{"compound": "CaMgTi4O10", "space_group": "Amm2", "method": "HSE06 hybrid DFT", "volume per atom [Å³/atom]": 13.9}
{"compound": "1T-TiSe2", "space_group": "P-3m1", "system": "at 4 GPa, started as P-3c1", "method": "HSE06+D3(BJ)", "remark": "doubtful: it includes the strain energy of another functional's geometry", "H − H(R-3m) [meV/atom]": -100.3}
{"compound": "NaLaO2", "space_group": "I41/amd", "method": "PBEsol+SOC", "calculated energy gap [eV]": 2.99}
{"compound": "ScTi2Cr3", "space_group": "P4/mmm", "method": "SevenNet-l3i5 (machine-learned potential)", "remark": "not the ground state", "softest optical mode frequency at q = 0 (negative if unstable) [1/cm]": 73.51}
{"compound": "Pb6CdSTe6", "space_group": "R3m", "method": "PET-MAD-S 1.6 (machine-learned potential)", "compression modulus [GPa]": 42}
{"compound": "VPtAl", "space_group": "P63/mmc", "system": "in the MnPtAl lattice", "method": "AM05+SOC", "total magnetic moment per atom [μB per atom]": 0.16}
{"compound": "Ir2AlB", "space_group": "Cmcm", "method": "PET-OMat-S (machine-learned potential)", "volume per atom [Å³/atom]": 12.4}
{"compound": "MgB4", "space_group": "Pnma", "system": "+3.6% biaxial strain in the (001) plane, other dimensions held", "method": "DFT (PBEsol)", "remark": "doubtful: the gap is so narrow that the bands may be inverted", "CBM effective mass [m_0]": 0.44}
{"compound": "Hg4ZnSeTe4", "space_group": "I-4m2", "system": "(001) plane strained biaxially by -1%", "method": "r2SCAN meta-GGA", "volume per atom [Å³/atom]": 32.7}
{"compound": "palmierite-type strontium orthovanadate", "system": "(0001) plane strained biaxially by +1.5%", "method": "r²SCAN-L", "remark": "doubtful", "m_h* (harmonic average over directions) [m_0]": 2.372}
{"compound": "LuFeSi", "space_group": "Cmcm", "method": "PET-OMat-S (machine-learned potential)", "volume per atom [Å³/atom]": 16.2}
{"compound": "Fr2NiH4", "space_group": "I4/mmm", "method": "DFT (PBEsol)", "CBM effective mass [m_0]": 0.50}